First-principles data

formula  symmetry  case  functional  result  experiment
β-strontium orthosilicate  P2_1/c  temperature: 300  hybrid DFT (HSE06)  lattice thermal conductivity along c at 300 K by the Boltzmann equation in HSE06 1.47 W/(m K)  -
monoclinic CuRb3O2  P2_1/c  -  r2SCAN+U  shear modulus 10 GPa; Young's modulus 28 GPa  -
hexagonal aluminum monoselenide  P6_3/mmc  temperature: 600, bands: hse06, carriers: holes, doping: 19  perturbation theory (r2SCAN)  electronic permittivity, as AMSET was given it 5.9  -
BaIn2I6  R3  -  r2SCAN+rVV10  shear modulus 4 GPa; Young's modulus 11 GPa  -
trigonal GaGeO3  P-31m  -  DD-r2SCANH with spin-orbit coupling  calculated band gap 5.21 eV  -
tetragonal ZnMgS2  P-4m2  -  Boltzmann equation in the hybrid HSE06  share of the lattice thermal conductivity that is tunnelling between modes at 300 K by the Boltzmann equation in HSE06 1.00 %; ratio of the lattice thermal conductivity in HSE06 at 300 K in the best direction to that in the worst 1.25; lattice thermal conductivity in HSE06 at 300 K in the worst direction 14.93 W/(m K); mean width of the phonons, as a share of their frequency, in HSE06 at 300 K 0.9 %; mean lattice thermal conductivity at 300 K by the Boltzmann equation in HSE06 17.45 W/(m K)  -
monoclinic MnNa2GeO4  Pc  -  r2SCAN+U  calculated least direct gap 2.40 eV  -
tetragonal AlMn2  I4/mmm  (110) facet  DFT (r2SCAN)  work function 4.47 eV  -
monoclinic Cu2B2Se3S  C2  -  r2SCAN, of the electrons alone, at long wavelengths  birefringence 0.079; refractive index 2.935  -
shandite Rh3Sn2S2  R-3m  no spin  r2SCAN+rVV10  volume 17.5 Å³/atom  -
monoclinic Nb7Ta3  C2/m  (112) facet  DFT (r2SCAN)  surface energy 2.32 J/m2  -
MgBe2N2  P-3m1  -  r2SCANh  net moment 0.00 μB/atom  -
tetragonal MnMgTe2  P-4m2  -  Boltzmann equation in r2SCAN  share of the lattice thermal conductivity that is tunnelling between modes at 300 K by the Boltzmann equation in r2SCAN 0.40 %; mean width of the phonons, as a share of their frequency, at 300 K by the Boltzmann equation in r2SCAN 0.99 %  -
tetragonal GeSiO4  I-4  -  G0W0@r2SCAN, before the exciton  calculated band gap by G0W0, before the exciton 8.62 eV  -
orthorhombic magnesium germanium nitride  Pna2_1  temperature: 300  Boltzmann equation in PET-MAD, on a structure that the potential relaxed and DFT didn't  mean lattice thermal conductivity at 300 K by the Boltzmann equation in a learned potential 63.39 W/(m K); lattice thermal conductivity in its best direction at 300 K by the Boltzmann equation in a learned potential 67.98 W/(m K); lattice thermal conductivity in its worst direction at 300 K by the Boltzmann equation in a learned potential 60.30 W/(m K); ratio of the best direction's lattice thermal conductivity to the worst's at 300 K by the Boltzmann equation in a learned potential 1.13; mean lattice thermal conductivity with one isotope of each element at 300 K by the Boltzmann equation in a learned potential 69.69 W/(m K); mean width of the phonons, as a share of their frequency, at 300 K by the Boltzmann equation in a learned potential 0.41 %  -
orthorhombic MoBiO4  Cmcm  -  Boltzmann equation in r2SCAN  share of the lattice thermal conductivity that is tunnelling between modes at 300 K by the Boltzmann equation in r2SCAN 12.66 %; mean width of the phonons, as a share of their frequency, at 300 K by the Boltzmann equation in r2SCAN 3.27 %  -
orthorhombic InNa3Rb2O4  Pnnm  -  HSE06+D3  energy of formation -1.51 eV/atom  -
tetragonal Sr2Sb  I4/mmm  (001) facet  r2SCAN+rVV10  surface energy 0.56 J/m2  -
rhombohedral calcium thiogallate  R-3m  -  r2SCAN+rVV10  calculated band gap 1.13 eV  CaGa2S4 (orthorhombic, Fddd): band gap = 4.2 eV
monoclinic Ga2Pd2Mg7  C2/m  -  DFT (r2SCAN)  energy of formation -0.30 eV/atom  -
wurtzite MgTe  P63mc  -  r2SCAN+rVV10  lattice thermal conductivity along a at 300 K by the Boltzmann equation in r2SCAN 12.61 W/(m K); lattice thermal conductivity along b at 300 K by the Boltzmann equation in r2SCAN 12.61 W/(m K); lattice thermal conductivity along c at 300 K by the Boltzmann equation in r2SCAN 15.10 W/(m K); free path beyond which half of the heat is carried at 300 K by the Boltzmann equation in r2SCAN 105.9 nm; mean lattice thermal conductivity with one isotope of each element at 300 K by the Boltzmann equation in r2SCAN 14.02 W/(m K); share of the heat-carrying phonons' scattering that is by four-phonon collisions at 300 K by the Boltzmann equation in r2SCAN 21.0 %  -
SnGe2Si  P-4m2  -  DFT (r2SCAN)  volume 24.8 Å³/atom  -
beta-Gd2B4O9  -  -  Meep, on r2SCAN with the gap of HSE06  wire-grid extinction ratio at 193 nm -0.1 dB; wire-grid transmittance at 193 nm 96 %  -
Fe2O(SO4)2  Cmce  -  r2SCAN+U  volume 12.3 Å³/atom  -
LaGe  Cmcm  (111) surface  DFT (r2SCAN)  surface energy 0.81 J/m2  -
Ti3PtN  R-3c  (11-20) surface  DFT (r2SCAN)  surface energy 2.34 J/m2  -
hexagonal Hf2Te  P6_3/mmc  (0001) facet  r2SCAN+rVV10  surface energy 1.31 J/m2  -
cubic GaNi2Mg3  Fd-3m  -  DFT (r2SCAN)  product of λ and the phonons' mean square energy in r2SCAN, with any correction for spin-orbit coupling 98 meV²; logarithmic mean energy of the phonons that couple 19.9 meV  -
monoclinic Ni3LiO4  C2/m  -  hybrid DFT (HSE06)  highest vibration at Γ, without the longitudinal shift, in HSE06 592 cm⁻¹; strength of the strongest infrared line in HSE06 843 km/mol per formula unit; strength per volume of all the infrared lines in HSE06 66.51 km/mol per Å³; share of the strongest infrared line in the strength of all, in HSE06 18 %; frequency of the strongest infrared line in HSE06 424 cm⁻¹  -
rhombohedral BeZn3S4  R3m  -  DFT (r2SCAN)  lattice thermal conductivity along a at 300 K by the Boltzmann equation in r2SCAN 19.20 W/(m K); lattice thermal conductivity along b at 300 K by the Boltzmann equation in r2SCAN 19.20 W/(m K); lattice thermal conductivity along c at 300 K by the Boltzmann equation in r2SCAN 16.76 W/(m K); free path beyond which half of the heat is carried at 300 K by the Boltzmann equation in r2SCAN 156.9 nm; mean lattice thermal conductivity with one isotope of each element at 300 K by the Boltzmann equation in r2SCAN 19.67 W/(m K); share of the heat-carrying phonons' scattering that is by four-phonon collisions at 300 K by the Boltzmann equation in r2SCAN 11.1 %  -
B2 HgMg  -  -  the Boltzmann equation for a metal (r2SCAN, scaled by Ziman's formula, with PBEsol's spin-orbit correction)  phonon-limited resistivity at 77 K by Ziman's formula 2.24 μΩ cm  -
Cu7Ag  P4/mmm  -  DFT (r2SCAN)  volume 12.2 Å³/atom  -